We ran hybrid DFT (HSE06) on oxygen occupying an arsenic lattice site near the interface of Al2O3 on As-terminated In0.5Ga0.5As(001) (In0.5Ga0.5As side of interface 1 (upper As-terminated (001) face, against Al2O3), 4.4 Å deep, coordinated by 2 Ga + 2 In) (remark: one site in one model; includes a wider rearrangement of the stack; this method missed its lab check) and found that its thermodynamic charge transition level ε(+1/-1) referenced to the In0.5Ga0.5As valence band maximum is 0.45 eV, its trap depth below the In0.5Ga0.5As conduction band edge, +1/-1 transition is 0.07 eV, its E(+1/-1) − E_V, with E_V of amorphous Al2O3 is 4.52 eV and its trap depth below the conduction band of amorphous Al2O3, +1/-1 transition is 0.92 eV.
We ran RPBE on r²SCAN geometries on the recoil ejection of Al from the surface of pristine AlN(10-10) (PKA: Al with 4 Al–N bonds to the surface, depth from topmost atom: 0.76 Å, direction: outward normal, cell: 0.93 nm², temperature: 0 K) (remark: not checked against measurements) and found that its unrelaxed removal energy of neutral Al (all atoms fixed) is 12.57 eV.
We ran LAK on r²SCAN geometries on an O atom (bonded to 1 In and 2 Ga; 3.46 Å from the defect) at an O vacancy holding one H (charge -1; as H on metal; the missing O was bonded to 2 Ga and 1 Zn; nearest metals Ga at 1.3 Å, Ga at 1.7 Å, Zn at 2.1 Å, Ga at 3.0 Å and Ga at 3.5 Å) in amorphous multicomponent oxide with In, Ga and Zn cations in a mole ratio of 1:4:1 (remark: such values missed their lab check; a learned potential made the glass; metals trap two of the electrons, and in HSE06 such forms are almost never as stable as charge +1) and found that its ¹⁷O QCC (C_Q) is 4.99 MHz.
When a Ga atom (bonded to 4 O at 1.82 to 1.88 Å) (the higher in coupling of 2 such) in amorphous multicomponent oxide with In, Ga and Zn cations in a mole ratio of 2:3:1 (quenched structure 8, no defects) is calculated with DFT (r2SCAN) (remark: such values missed their lab check; a learned potential made the glass), the ⁷¹Ga quadrupole coupling C_Q (eQV_zz/h) is 14.8 MHz and the EFG tensor asymmetry is 0.61.
When (01-12) cleavage of trigonal SiO2 (space group P3121, No. 152) (α-quartz structure, cleaved between atomic planes 0.23 Å apart, O-terminated on one side and Si-terminated on the other) is calculated with DFT (r2SCAN) (remark: not checked against measurements; a lower magnetic state may have been missed; may depend on the slab's thickness; the indices depend on the axes' setting, which may be turned 180° about c from the usual one), the unrelaxed work of separation (both surfaces combined) is 6.95 J m⁻² and the rigid decohesion energy per bond crossing the cleavage plane is 5.38 eV.
We ran DFT (PBEsol) on diffusion of interstitial Mo in hexagonal GaN (path: the lowest for long-range travel within one plane, charge +2) (remark: a rival form or path lies close; the supercell may bias an open shell's anisotropy; not checked against measurements) and found that its lowest eigenvalue of the saddle-point elastic dipole tensor relative to the orientation-averaged ground state (positive for lattice expansion) is 0.6 eV, its intermediate principal component of the activation elastic dipole, saddle point minus orientation-averaged ground state (positive if it expands the crystal) is 3.1 eV and its largest principal value of the saddle-point elastic dipole tensor relative to the orientationally averaged ground-state dipole tensor (positive for lattice expansion) is 13.6 eV.
When a Nb dopant on a Zn site in cubic Zn4SeS3 (space group P-43m, No. 215) (atomically ordered alloy) is calculated with DD-RSH-CAM, the E_ZPL (electron capture, initial charge +2) is 2.77 eV, the Franck–Condon shift for electron capture at charge +2 is 0.38 eV, the average vibrational quantum for electron capture by a centre of charge +2 is 37 meV, the lower-bound estimate of the Huang–Rhys parameter S for electron trapping in charge state +2 is 10.4, the classical barrier height E_b for radiationless electron capture at defect charge +2 is 3.73 eV and the peak photon energy emitted if electron capture by the +2 charge state is radiative is 2.39 eV.
We ran optB88-vdW//rev-vdW-DF2 on Co(CO)3(NO)* → Co(CO)2(NO)* + CO* on Cl-precovered (6.8 nm⁻²) Co/Si-terminated CoSi(100) (lateral cell area: 1.17 nm²) (remark: the same calculation in rev-vdW-DF2 missed its lab check on clean surfaces' barriers; the surface itself rearranges; a bond is so stretched that an adsorbate may be little more than its pieces; the layer rearranges into a higher form than its reference, and a lower one may exist) and found that its transition-state energy relative to the adsorbed reactant is 1.17 eV.
We ran LC-ωPBE-D3(BJ)/SMD//B3LYP-D4 on F⁻ attack on a SiF3-OSiH3 cluster representing SiO2 with Si–O bond rupture in aqueous medium (1 M etchant, 6 more waters treated explicitly, associative channel) (remark: this method missed its lab check; no saddle was found, so a constrained structure stands in for it) and found that its Gibbs free energy change at 25 °C from the separated reactants to transition state 1 (Si-F bond-forming step) is 17.8 kJ/mol.
We ran rev-vdW-DF2//r²SCAN+rVV10 on the etch step (*N)SiF3 + HCl(g) + H2O(g) → *NH + H2O(g) + SiClF3(g) (HCl breaking the last Si-N back bond, with H2O as the proton's relay; once the site has reacted with 2 HF; the site also has a dative bond) on β-Si3N4(0001) with surface densities of 6.0 NH2/nm² and 6.0 NH/nm² (A = 1.50 nm² per surface cell) (remark: not checked against measurements; a proton is already shared or passed in the adsorbed state; the reference surface relaxed to a lower form) and found that its co-adsorption energy of both molecules before reaction (negative if bound) is -1.59 eV.
We ran rev-vdW-DF2 on the sublimation 1/2 In2(NHtBu)2(NMe2)4(s) → InC8H22N3(g) (hypothetical molecular crystal, P21/c, primitive cell containing 2 f.u., structure prototype: the Al analog) (remark: this method missed its lab check on differences between like compounds; the real compound may be bridged, and far less volatile; this functional's sublimation energies depend on the pseudopotentials) and found that its energy of sublimation in the static-lattice approximation is 173.7 kJ/mol and its enthalpy of sublimation at 298 K, estimated as the static sublimation energy minus 2RT is 168.7 kJ/mol.
We ran HSE06 ΔSCF on r²SCAN geometries on a Ga atom (with a share of the trapped electrons; neighbours O at 1.89, 1.92 and 1.94 Å; nearest metal Zn at 2.46 Å; 1.58 Å from the defect) at an O vacancy holding one H (charge -1; as H on metal; the missing O was bonded to 1 Ga and 3 Zn; nearest metals Ga at 1.6 Å, Zn at 1.7 Å, Zn at 2.1 Å, Zn at 2.2 Å and Zn at 3.0 Å) in amorphous Ga-Zn-O with Ga:Zn = 1:5 (remark: not checked against measurements; a learned potential made the glass; it may ionize in a larger cell; metals trap two of the electrons, and in HSE06 such forms are almost never as stable as charge +1; without the cell's charged background, about 0.2 eV higher per unit of positive charge) and found that its E_B(Ga 2p) − ⟨E_B(Ga 2p, defect-free film)⟩ is -0.88 eV.
We ran hybrid DFT (HSE06) on a K dopant on an Al site in luzonite AlGa3As4 (space group P-43m, No. 215) (atomically ordered alloy) (remark: a charge may not be stable) and found that its ε(−1/−2) − E_v is 0.83 eV and its E_c − ε(−1/−2) is 0.85 eV.
When the activated complex for sulfur diffusion into the (110) face of rhodium (S at 1.6 at./nm², between its strongest binding sites on the surface and within 2.15 Å below it) is calculated with rev-vdW-DF2 (remark: the saddle leads to a state with a displaced host atom), the QTAIM charge of S is -0.15 e.
When a Fe dopant on a B site in hexagonal HfB2 (space group P6/mmm, No. 191) (Δμ_i ≤ 0 and vacancy E_f ≥ 0 as the only bounds on the rich limits, no limits from other compounds) is calculated with optB86b-vdW on r²SCAN geometries (remark: not checked against measurements; may not be converged with the cell's size), the solution energy of Fe under Hf-rich conditions, relative to bulk Fe is 2.37 eV and the solution energy of Fe under B-rich conditions, relative to bulk Fe is 3.93 eV.
When the etch step (*NH)(*O)Si(OH)2 + H2O(g) + H2O(g) → (*O)Si(OH)3 + *NH2 + H2O(g) (H2O breaking the Si-N back bond, with a second H2O as the proton's relay; once the site has reacted with 1 H2O) on amorphous Si2N2O surface bearing 1.7 NH2 groups, 3.4 OH groups and 3.4 NH groups per square nanometer (initial d(Si-O) = 1.62, 1.63, 1.66 Å and d(Si-N) = 1.71 Å at the reacting Si, 1.71 Å bond broken, cell area 1.18 nm²) is calculated with HSE06-D3(BJ)//r²SCAN+rVV10 (remark: one patch of a glass that a learned potential made; one site of one small amorphous model; the surface is metastable, as it has a lower form), the calculated thin-slab energy gap before the reaction step, taking surface states into account is 5.05 eV, the slab HOMO energy vs. vacuum before the reaction step is -5.99 eV and the E_LUMO − E_vac of the slab before reaction is -0.94 eV.
When the reaction Si2H6(g) → SiH3* + SiH3* (dissociative adsorption; SiH3 goes to the Ge atom and SiH3 to the Ga atom) at the two atoms of one dimer (bare Ge and bare Ga) on otherwise H-covered Ge(001)-2×1 (2.56 nm² cell) is calculated with HSE06-D3(BJ)//r²SCAN+rVV10 (remark: not checked against measurements; its electronic state is in doubt), the E_rxn (product vs. separated reactants) is -1.22 eV.
We ran DFT (r2SCAN) on atomic Ir incorporated interstitially in a-C:H ([H] = 36 at.%) (lowest-energy site per supercell, averaged over supercells) (remark: not checked against measurements; the glass is a bond-switching model; charge or spin leaves the guest in some cells) and found that its acceptor ionization energy (0/−1) is 1.49 eV.
When a bilayer of H-MoSeTe (Te-Mo-Se from the bottom) on H-MoSeTe (Se-Mo-Te from the bottom) in AbA BaB stacking (sites lettered from the bottom, anions in capitals) is calculated with HSE06 on r²SCAN+rVV10 geometries (remark: not checked against measurements), the VBM at K relative to the vacuum level above is -5.853 eV, the layer 1 contribution to the VBM (layers counted from the bottom) is 50 %, the layer 2 contribution to the VBM (layers counted from the bottom) is 50 %, the CB edge position (0.58 of the way from the zone centre to K) vs. top vacuum level is -4.296 eV, the layer 1 contribution to the CBM (layers counted from the bottom) is 50 % and the layer 2 contribution to the CBM (layers counted from the bottom) is 50 %.
We ran PBEsol on HSE06 geometries on a defect pair of a Sr dopant on a Zr site and an O vacancy defect in monoclinic ZrO2 (net charge +1, electron spin 1/2, host O site with 3 bonds to Zr averaging 2.09 Å, symmetry close to C1) (remark: this charge is never the stable one) and found that its total spin population on the O atoms is 1.02 electrons, its total spin population on the Sr atoms is 0.01 electrons and its total spin population on the Zr atoms is -0.03 electrons.
When P_Ni at the Σ3 (111)[1-10] STGB in fluorite-structured NiSi2 (solute at its minimum-energy site, area per solute 0.88 nm²) is calculated with DFT (r2SCAN), the closest P-Ni separation at the solute atom is 2.29 angstrom, the closest P-Si separation at the solute atom is 2.38 angstrom, the net Bader charge of the P solute is -1.00 e and the Voronoi volume of the P solute is 16.9 Å3.
We ran DFT (r2SCAN) on Re diffusion by exchange with a vacancy in cubic Ni3Si (space group Pm-3m, No. 221) (Ni-site substitutional–vacancy pair, vacancy also on the Ni site) and found that its Bader charge on Re at the saddle point is -0.07 e, its magnetic moment of Re at the transition state is 0.29 μB, its relaxation volume ΔV_rel at the transition state is 4.9 Å3, its minimum Re-Ni distance at the transition state is 2.45 angstrom and its minimum Re-Si distance at the transition state is 2.54 angstrom.
When the reaction Si2Cl6* → SiCl2SiCl3* + Cl* on Si-terminated Mo3Si(110) precovered with 5.9 Br per nm² (1.35 nm² cell) is calculated with harmonic transition-state theory on rev-vdW-DF2 (remark: this method missed its lab check on clean surfaces' barriers; DFT didn't follow the whole path; may be too fast, as any rise to the separated fragments isn't counted), the log₁₀ of the forward rate constant k_f (s⁻¹) at 200 °C is -1.0, the log₁₀ of the forward rate constant k_f (s⁻¹) at 300 °C is 1.2, the log₁₀ of the forward rate constant k_f (s⁻¹) at 400 °C is 2.9 and the log10 of the reactive sticking probability at 300 °C, assuming no blocking by the layer is -12.8.
We ran DFT (r2SCAN) on an O atom (bonded to 2 In and 1 Ga; 3.40 Å from the defect) at interstitial H (charge -1; as a hydroxyl; nearest metals Ga at 2.3 Å, Ga at 2.6 Å, Zn at 2.6 Å, Ga at 2.7 Å and In at 2.9 Å) in amorphous multicomponent oxide with In, Ga and Zn cations in a mole ratio of 3:2:1 (remark: not checked against measurements; a learned potential made the glass; it may ionize in a larger cell; metals trap two of the electrons, and in HSE06 such forms are almost never as stable as charge +1; without the cell's charged background, about 0.2 eV higher per unit of positive charge; with the core hole its sign may differ) and found that its initial-state O 1s core-level binding energy shift relative to the O average in the defect-free film is -0.33 eV and its O 1s binding energy shift in the initial-state approximation, relative to the same atom without the defect is -0.15 eV.
When an ordered monolayer of the sulfonic acid C10H5F17O3S (R-SO3H → RSO3* + H*, R = 1H,1H,2H,2H-perfluorodecyl, H* on a surface anion) on bare rutile SnO2(110) (molecules packed at 1.86 per nm², 2 to a cell) is calculated with BEEF-vdW on rev-vdW-DF2 geometries (remark: not checked against measurements; sensitive to the slab's thickness), the per-molecule reaction energy ΔE_r (from the uncoated surface and gaseous reactant, ΔE_r < 0 favorable) is -3.33 eV.
When an O atom (bonded to 1 Ga and 2 Zn; 2.95 Å from the defect) at an O vacancy holding one H (charge -1; as H on metal; the missing O was bonded to 1 In, 1 Ga and 1 Zn; nearest metals In at 1.6 Å, Zn at 1.9 Å, Ga at 2.1 Å, Ga at 3.1 Å and Ga at 3.3 Å) in amorphous In-Ga-Zn oxide (In:Ga:Zn = 1:2:1) is calculated with LAK on r²SCAN geometries (remark: such values missed their lab check; a learned potential made the glass; it may ionize in a larger cell; metals trap two of the electrons, and in HSE06 such forms are almost never as stable as charge +1; includes a lasting rearrangement of the glass), the ¹⁷O QCC (C_Q) is 5.45 MHz.
We ran harmonic transition-state theory on optB88-vdW//rev-vdW-DF2 on the reaction Ir(C2H4)2(acac)* → Ir(CH3C(O)CC(CH3)O)(C2H4)2* + H* on Ir(111) precovered with 5.0 C2H5 per nm² (1.61 nm² cell, acac: acetylacetonate) (remark: the same calculation in rev-vdW-DF2 missed its lab check on clean surfaces' barriers; the barrier may be far too high, as the top wasn't joined to the reactant; any barrier to entering the layer is left out; no saddle, as the path falls straight to the products; may be too fast, as any rise to the separated fragments isn't counted) and found that its log10 of the reactive sticking probability at 300 °C, assuming no blocking by the layer is -23.4.
When HF2⁻ attack on a SiH2(GeH3)-GeH3 cluster representing SiGe with Si–Ge bond rupture in aqueous medium (associative path, 1 extra explicit water, 1 M etchant) is calculated with B3LYP-D4/C-PCM (remark: this method missed its lab check; a lower path may exist; with so few waters the barrier may be far off; ωB97M-V's barriers for Ge and SiGe are far above those from measured etch rates), the free energy difference at 25 °C between the two points that fix the ωB97M-V barrier (upper minus lower) is 108.2 kJ/mol.
When dissociation of adsorbed SiBrCl into SiBr* and Cl* on Si-terminated Mo5Si3(110) is calculated with r²SCAN+rVV10//rev-vdW-DF2 (remark: not checked against measurements), the ΔE_rxn (species adsorbed separately) is -0.38 eV.
When Cl at a vacancy trap on the Nb sublattice of trigonal Nb2N (space group P-31m, No. 162) (Cl coordination: 5 Nb + 4 N) is calculated with DFT (r2SCAN), the Cl LVM energy (lowest of 3 modes, fixed host) is 19 meV, the Cl LVM energy (middle of 3 modes, fixed host) is 31 meV and the highest vibrational mode energy ħω of Cl (host atoms fixed) is 39 meV.
When Br-doped CdTe (F-43m, 9.0×10²⁰ cm⁻³, 6.25% of Te sites substituted) (periodic impurity array (q = 0), undoped r2SCAN+rVV10 latt. params., w/o SOC) is calculated with LAK on r²SCAN geometries (remark: not checked against measurements), the v_doped/v_undoped (band velocity at the Fermi surface, supercell folding corrected) is 0.98, the unfolded spectral weight at the Fermi wave vector k_F is 73 %, the contribution of bromine orbitals to the band on the Fermi surface (FS) is 3.9 % and the replaced-atom character of the undoped band at the Fermi surface is 2.8 %.
We ran rev-vdW-DF2 on ZrHCp2Cl adsorbed on Al-terminated D023-ZrAl3(110) (remark: some starts fell apart, so it may be short-lived) and found that its net atoms-in-molecules (AIM) charge of the adsorbate is -0.59 e, its change in work function due to adsorption of one adsorbate per 2.45 nm² is -0.54 eV and its highest unscaled harmonic adsorbate frequency ω_max is 3156 1/cm.